Calculations on ordered Cd0.5Hg0.5S0.5Se0.5 in P3m1 ((0001) plane strained biaxially by -3%, remaining dimensions unchanged) with DFT (PBEsol) yield an E(ε) − E(0) of 21.00 meV per atom and an avg. in-plane stress (+ = tension) of -4.262 GPa.
Calculations on Sc3InAl2N6 in P4mm (+1.6% biaxial strain in the (001) plane) with DFT (PBE) yield an E(ε) − E(0) of 5.601 meV per atom and an avg. in-plane stress (+ = tension) of 4.949 GPa.
Calculations on a two-dimensional crystal of BiSb3Se2Te4 (in-plane uniaxial ε = +1.6%, ⊥ shortest lattice translation) with DFT (PBEsol) yield an E(ε) − E(0) of 1.284 meV per atom and a 2D uniaxial stress σ (positive in tension) of 0.975 N/m.
With EAM (force field), we obtain for TaMo in Cmmm ((100) plane strained biaxially by +2.25%, remaining dimensions unchanged) an E(ε) − E(0) of 25.83 meV per atom and an avg. in-plane stress (+ = tension) of 10.43 GPa.
With rVV10, we obtain for SnO (tin monoxide) in Pmn2_1 ((010) plane strained biaxially by +2.4%, remaining dimensions unchanged) an E(ε) − E(0) of 4.755 meV per atom and an avg. in-plane stress (+ = tension) of 1.503 GPa.
Calculations on ordered In0.25Ga0.75Se0.5S0.5 in P3m1 ([1-100] axis strained by +3%, remaining dimensions unchanged) with DFT (LDA) yield an E(ε) − E(0) of 6.159 meV per atom and a uniaxial stress σ (positive in tension) of 2.772 GPa.
With MACE-MPA-0 (machine-learned potential), we obtain for CdZnW2O8 in P2 (-1% biaxial strain in the (001) plane) an E(ε) − E(0) of 1.334 meV per atom and an avg. in-plane stress (+ = tension) of -1.765 GPa.
Calculations on Pb3MgSnS5 in I4mm ((100) plane strained biaxially by +3%, remaining dimensions unchanged) with DFT (LDA) yield an E(ε) − E(0) of 16.25 meV per atom and an avg. in-plane stress (+ = tension) of 3.365 GPa.
Calculations on LaLuAl2O6 in R32 (+3% (0001) biaxial strain) with PET-OMAD-S (machine-learned potential) yield an E(ε) − E(0) of 25.60 meV per atom and an avg. in-plane stress (+ = tension) of 11.87 GPa.
Calculations on BaGa2As2 in P2_1/c (-4.5% (010) biaxial strain) with DFT (PBEsol) (remark: doubtful) yield an E(ε) − E(0) of 32.41 meV per atom.
Calculations on TaW2Mo in P2/m (+2% uniaxial strain along [010], other dimensions held) with EAM (force field) yield an E(ε) − E(0) of 8.541 meV per atom and a uniaxial stress σ (positive in tension) of 8.262 GPa.
With MACE-MPA-0 (machine-learned potential), we obtain for Cs2SnGeBr6 in P4/mmm (+1.5% shear strain between [100] and [001]) an E(ε) − E(0) of -3.527 meV per atom and a shear stress component of 0.100 GPa.
With DFT (r2SCAN), we obtain for Ruddlesden-Popper strontium orthotitanate (-0.75% (100) biaxial strain) an E(ε) − E(0) of 1.440 meV per atom and an avg. in-plane stress (+ = tension) of -2.303 GPa.
Calculations on ordered Hf0.5Zr0.5NbO4 in Amm2 (+2% (001) biaxial strain) with DFT (r2SCAN) yield an E(ε) − E(0) of 15.62 meV per atom and an avg. in-plane stress (+ = tension) of 11.57 GPa.
Calculations on Nb2Ti2CN3 in Cmmm (-0.75% strain applied along the [001] axis) with PET-OMat-S (machine-learned potential) yield an E(ε) − E(0) of 0.649 meV per atom and a uniaxial stress σ (positive in tension) of -2.734 GPa.
Calculations on ordered Mg0.5Cd0.5Te in P-4m2 (+2.4% strain applied along the [001] axis) with PBE+D3(BJ) yield an E(ε) − E(0) of 1.370 meV per atom and a uniaxial stress σ (positive in tension) of 0.514 GPa.
Calculations on Sn3SeTe2 in P-3m1 ((0001) plane strained biaxially by +2.4%, remaining dimensions unchanged) with PET-OMAD-S (machine-learned potential) yield an E(ε) − E(0) of 9.976 meV per atom and an avg. in-plane stress (+ = tension) of 2.182 GPa.
With DFT (r2SCAN), we obtain for 2H-silicon carbide in P6_3mc (+1% (0001) biaxial strain) an E(ε) − E(0) of 3.591 meV per atom and an avg. in-plane stress (+ = tension) of 6.026 GPa.
Calculations on GeBi4Te7 in P-3m1 (+6.75% shear strain between [1-100] and [0001]) with rev-vdW-DF2 yield an E(ε) − E(0) of 15.71 meV per atom and a shear stress component of 2.225 GPa.
Calculations on InGa2Al2Sb5 in Cm (+1.6% biaxial strain in the (010) plane) with PET-OMAD-S (machine-learned potential) yield an E(ε) − E(0) of 4.520 meV per atom and an avg. in-plane stress (+ = tension) of 1.504 GPa.
With Stillinger-Weber (force field), we obtain for Hg5S4Te in I-4m2 (+1% biaxial strain in the (100) plane) an E(ε) − E(0) of 1.390 meV per atom and an avg. in-plane stress (+ = tension) of 0.830 GPa.
Calculations on delta-tungsten mononitride ([11-20], [0001] shear strain component = +5.4%) with PET-OMAD-S (machine-learned potential) yield an E(ε) − E(0) of 6.826 meV per atom and a shear stress component of 3.906 GPa.
With PBE+D3(BJ), we obtain for cotunnite-type CaH2 in Pnma (-2.4% biaxial strain in the (010) plane, other dimensions held) an E(ε) − E(0) of 5.057 meV per atom and an avg. in-plane stress (+ = tension) of -3.091 GPa.
With PET-OMAD-S+D3(BJ) (machine-learned potential), we obtain for Cd4HgTe5 in I-4 (+1% biaxial strain in the (001) plane) an E(ε) − E(0) of 0.668 meV per atom and an avg. in-plane stress (+ = tension) of 0.324 GPa.
Calculations on Ba2SrTi3O9 in Cmmm (-0.8% strain applied along the [100] axis) with DFT (r2SCAN) yield an E(ε) − E(0) of 0.846 meV per atom and a uniaxial stress σ (positive in tension) of -2.441 GPa.
With DFT (PBEsol), we obtain for ordered Cd0.5Hg0.5ZrS3 in R32 (-0.8% (0001) biaxial strain) an E(ε) − E(0) of 1.359 meV per atom and an avg. in-plane stress (+ = tension) of -1.188 GPa.
Calculations on Si2CN4 in Aea2 (+3.6% (001) biaxial strain) with DFT (PBE) yield an E(ε) − E(0) of 43.36 meV per atom and an avg. in-plane stress (+ = tension) of 13.76 GPa.
With PET-OMAD-S (machine-learned potential), we obtain for ordered CdSe0.25Te0.75 in P3m1 (+2% (0001) biaxial strain) an E(ε) − E(0) of 5.715 meV per atom and an avg. in-plane stress (+ = tension) of 1.349 GPa.
Calculations on SiGe2N4 in P21/m (+3% shear strain between [001] and [010]) with PET-MAD-S 1.6 (machine-learned potential) yield an E(ε) − E(0) of 2.713 meV per atom and a shear stress component of 2.496 GPa.
With DFT (PBEsol), we obtain for CdHfSi2O7 in C2 (-2.4% (100) biaxial strain) (remark: doubtful) an E(ε) − E(0) of 9.657 meV per atom.
With MACE-MPA-0+D3(BJ) (machine-learned potential), we obtain for ordered Sn0.2Si0.8C in R3m ((0001) plane strained biaxially by +4.5%, remaining dimensions unchanged) an E(ε) − E(0) of 64.22 meV per atom and an avg. in-plane stress (+ = tension) of 17.98 GPa.
With GFN1-xTB (tight binding), we obtain for Co3NiSi8 in Cmmm ([100] axis strained by +4.5%, remaining dimensions unchanged) an E(ε) − E(0) of 16.71 meV per atom and a uniaxial stress σ (positive in tension) of 7.860 GPa.